Calculated properties

Q: What does HSE06 give for the (110) surface of La3ScZn4 (P4/mmm) (9.8 Å film)?
A: The calculated band-gap energy is 0.00 eV.

Q: What does HSE06 give for intermetallic Sc2ZnGa (Fm-3m, no. 225)?
A: The calculated band-gap energy is 0.00 eV.

Task: estimate the r2SCAN+SOC result for the intermetallic Mg6PtAg2 (10-11) surface (P-3m1, no. 164) (11.0 Å thick).
Answer: calculated band-gap energy 0.00 eV

Task: estimate the PBEsol result for intermetallic NbV5W4 (P4/mmm, no. 123).
Answer: calculated band-gap energy 0.00 eV

Q: What does HISS+SOC give for PBr5 (Pbcm, no. 57)?
A: The calculated band-gap energy is 3.03 eV.

Task: estimate the HSE06+D3(BJ) result for the (110) surface of RbKBrI (P4/mmm) (10.4 Å film).
Answer: calculated band-gap energy 5.07 eV

Q: What does HSE12 give for the Ag2BaGeS4 (001) surface (I222, no. 23) (4.0 Å thick)?
A: The calculated band-gap energy is 3.50 eV.
Experiment gives bulk Ag2BaGeS4 (tetragonal, I-42m) a band gap of 2.02 eV.

Task: estimate the PBEsol result for the (010) surface of Ti3Cu2Al4 (C2/m) (8.5 Å film).
Answer: calculated band-gap energy 0.00 eV